Task: estimate the GGA-PBEsol result for HgAlGaTe2Se2 [P1].
Answer: volume 28.5 Å³/atom

Task: estimate the GGA-PBEsol result for Ag substituting for Ir in Mg2IrAl3 [R-3m] (1 in 8).
Answer: substitution energy 1.84 eV

Q: What does PET-OMat-S (machine-learned potential) give for Sr2Pt2SbAs3 [Amm2]?
A: The highest zone-centre vibration of the computed cell is 197.9 cm⁻¹.

Task: estimate the r2SCAN+SOC result for Mg3Y3Pd2Au (10-10) [P-62m] (12.9 Å film).
Answer: density of states within about 0.2 eV of the Fermi level 0.828 states/eV per atom

Task: estimate the PBEsol+SOC result for BaPdNiO4 [Imma].
Answer: largest spin moment on one atom 1.442 μB and largest orbital moment on one atom, in size 0.118 μB

Task: estimate the r2SCAN+rVV10 result for Rh4NiZn (010) [C2/m] (7.9 Å film).
Answer: density of states within about 0.2 eV of the Fermi level 1.537 states/eV per atom

Task: estimate the r2SCAN+D3(BJ)-ATM result for BaVRuO6 (11-20) [P312] (10.2 Å film) (remark: not the ground state; doubtful: it includes the strain energy of another functional's geometry).
Answer: surface energy 0.50 J/m2

Task: estimate the r²SCAN result for Si substituting for Ga in Mg2Ga2Al3 [C2/m] (1 in 8).
Answer: substitution energy 0.29 eV

Q: What does HSE give for the (100) surface of Ba2MgP2 [Cmc21] (4.4 Å film)?
A: The ionization potential is 2.72 eV.

Q: What does HSE06+D3(BJ) give for SiSbSe3 [R-3]?
A: The volume is 24.7 Å³/atom.

Task: estimate the HSE result for Ba4GeBr4 [P-1].
Answer: calculated band gap 0.93 eV

Q: What does mBEEF give for a neutral S vacancy (site 2 of 6) in Ti2Sn3S6Se4 [P3m1] (45-atom cell) (remark: doubtful: the moment doesn't fit the electron count, so bands are partly filled on this k-mesh)?
A: The calculated gap between filled and empty levels is 0.000 eV.